Simulation summary

## aniline adsorbed on amorphous Si2N2O with 1.7 NH2, 3.4 OH and 3.4 NH per nm², not dissociated, surface concentration 0.85E14 cm-2
RPBE-D3//r2SCAN+rVV10 results
remark: not checked against measurements; one small patch, and a learned potential made the glass; the surface is metastable, as it has a lower form
electronic adsorption energy ΔE_ads, exothermic negative: -0.79 eV

## Ni(EtCp)2 adsorbed on Ni/Si-terminated NiSi(111)
optB88-vdW//rev-vdW-DF2 results
remark: the same calculation in rev-vdW-DF2 missed its lab check
adsorbate binding energy (negative = attractive): -2.21 eV
formation energy, ΔE_form, using solid Ni, CH₄ gas and H₂ gas as references: 12.84 eV

## BH₂OH adsorbate on Ru(0001)
optB88-vdW//rev-vdW-DF2 results
remark: the same calculation in rev-vdW-DF2 missed its lab check
adsorbate binding energy (negative = attractive): -1.92 eV
formation energy w.r.t. BH₃(g) + H₂O(g) + H₂(g): -3.37 eV

## AlCl₃ on the clean rutile SnO₂(110) surface, not dissociated, surface concentration 0.78E14 cm-2
RPA@PBEsol//r2SCAN+rVV10 results
remark: not checked against measurements; partly dissociated, with a bond stretched by over 18%; depends on the slab's thickness; counts from the monomer, though the vapour can be largely dimers
electronic adsorption energy ΔE_ads, exothermic negative: -3.06 eV

## CO₂/Si₀.₅Ge₀.₅(100)-p(2×2), bare surface, buckled dimers, not dissociated, surface concentration 0.82E14 cm-2
r2SCAN+rVV10 results
remark: this method missed its lab check; one random arrangement of the alloy
electronic adsorption energy ΔE_ads, exothermic negative: -0.76 eV

## atomic F adsorbed on Si(111), with one OH on each top Si atom, coverage 0.87 per nm²
HSE06-D3//r2SCAN+rVV10 results
remark: not checked against measurements; an idealized termination; a bond of the surface opens
electronic adsorption energy ΔE_ads, exothermic negative: -3.53 eV
adsorption energy relative to ½ F₂: -2.75 eV

## TiI₄* on Si-terminated C54-TiSi₂(111) precovered by Ti* at 17.6 nm⁻², 1.36 nm² surface supercell
optB88-vdW//rev-vdW-DF2 results
remark: the same calculation in rev-vdW-DF2 missed its lab check on clean surfaces; an adsorbed state may be short-lived; it may split as it lands
adsorbate binding energy (negative = attractive): -6.39 eV

## SiCl4 adsorbed on GaAs(100)-(2×2), ending in As-S pairs, not dissociated, surface concentration 0.78E14 cm-2
HSE06-D3//r2SCAN+rVV10 results
remark: not checked against measurements
electronic adsorption energy ΔE_ads, exothermic negative: -0.71 eV